Computed values

When CaDyS2 [Fd-3m] is calculated with PBEsol (remark: 4f moments left out), the net moment is 0.00 μB/atom.
We ran r2SCAN+rVV10 on BaCdTe₂ [I4/mcm, No. 140] and found that its net moment is 0.00 μB/atom.